Simulation summary

[transition-state theory on ωB97M-V//r2SCAN+rVV10 with a CCSD(T) cluster correction] otherwise H-covered Si(001)-2×1, reaction SiH2Cl* + H* → SiH2* + HCl(g) (elimination from an adsorbed fragment; the group's Cl leaves with the other site's H, and its Si atom bonds to that site) at neighbouring atoms of two dimers in one row (Ge-SiH2Cl and Ge-H), 2.36 nm² cell (remark: not checked against measurements): log10 of the rate constant in s⁻¹ from the start of the path at 400 °C = -9.3, log10 of the rate constant in s⁻¹ from the start of the path at 600 °C = -4.1, log10 of the rate constant in s⁻¹ from the start of the path at 800 °C = -0.9, log10 of the rate constant in s⁻¹ from the start of the path at 1000 °C = 1.4
[transition-state theory on ωB97M-V//r2SCAN+rVV10] Si(111) with one H on each top Si atom, etch step (*Si)3SiF + HF(g) + H2O(g) → (*Si)2SiF2 + *SiH + H2O(g) (HF breaking the Si-Si back bond, with H2O as the proton's relay), 1.15 nm^2 surface supercell (remark: r2SCAN+rVV10 missed its lab check on barriers; a lower path may exist; other bonds change too): log10 of the surface reaction rate constant in s⁻¹ at 25 °C, from the adsorbed state = -23.4, log10 of the surface reaction rate constant in s⁻¹ at 250 °C, from the adsorbed state = -8.6, log10 of the surface reaction rate constant in s⁻¹ at 600 °C, from the adsorbed state = -0.7
[transition-state theory on HSE06-D3(BJ)//r2SCAN+rVV10] amorphous SiO₂ surface bearing 4.1 OH groups per nm², reaction O-H* + O-SiHCl2* → (O)2SiHCl* + HCl (later ligand exchange; following O-H* + SiHCl3 → O-SiHCl2* + HCl; the grafted Si is bonded to one O of the surface), periodic surface cell, 1.45 nm² (remark: r2SCAN+rVV10 missed its lab check on barriers; one patch of a glass that a learned potential made): log k (base 10, s⁻¹), 100 °C = -3.4, log k (base 10, s⁻¹), 200 °C = -0.3, log k (base 10, s⁻¹), 300 °C = 1.8, log k (base 10, s⁻¹), 400 °C = 3.2